{"compound": "C diffusion along the Σ7 (111) twist grain boundary in fcc Cu", "method": "r2SCAN meta-GGA", "remark": "this method missed its lab check", "energy change on segregation from the lowest-energy site in bulk Cu (negative if energetically favourable) [eV]": -0.58}